Computed values

Q: What does DFT (r2SCAN) give for WHfCN (P3m1)?
A: The formation energy from the elements is -0.7 eV atom⁻¹.

Q: What does DFT-PBEsol give for Ni3Pt5Si8 (Pm) (under 4.5 GPa)?
A: The a-axis lattice constant is 5.337 angstrom, the unit-cell parameter b is 3.488 angstrom, the c is 11.59 angstrom, the calculated density is 10.60 g/cm³, the mean NN distance is 2.338 angstrom and the mean Ni-site bond distance (CN = 10) is 2.530 angstrom.